AlSnSbO6 (P-31c), silicon atom occupying an antimony lattice site (SiSb), under the most favorable growth conditions for the defect by r2SCAN with HSE06 band edges (remark: further charges may be stable) -> formation energy in the 0 charge state with the Fermi level at the valence band maximum 2.18 eV, formation energy in the -1 charge state with the Fermi level at the valence band maximum 3.86 eV
β-NaFeO2-type zinc germanium nitride, nitrogen-on-germanium antisite (NGe), in equilibrium with the host's decomposition products by r2SCAN with HSE06 band edges -> formation energy in the +1 charge state with the Fermi level at the valence band maximum 6.13 eV, formation energy in the 0 charge state with the Fermi level at the valence band maximum 7.90 eV, formation energy in the -1 charge state with the Fermi level at the valence band maximum 10.44 eV
calcio-olivine (dicalcium silicate), hydrogen interstitial (H_i), under the most favorable growth conditions for the defect by r2SCAN with HSE06 band edges -> formation energy with the Fermi level at midgap 1.15 eV
BiTe2 (C2/m), (010) surface, ending in BiTe2 over BiTe2 by r2SCAN+rVV10 -> surface formation energy 0.43 J m-2